Computed values

Ni5Si2 in Cccm by r2SCAN meta-GGA => E_form -0.43 eV per atom [measured: Ni5Si2 (P321): formation enthalpy = -72 kcal/mol, or -0.446 eV/atom (298 K)]
BeHg3S4 in I-42m by r²SCAN+D3(BJ) => E_form -0.50 eV per atom
Nb7Ru in I4/mmm by HSE06 hybrid DFT (remark: doubtful: it includes the strain energy of another functional's geometry) => E_form -0.18 eV per atom
ScPdAuZn in F-43m by PET-OMAD-S (machine-learned potential) => E_form -0.70 eV per atom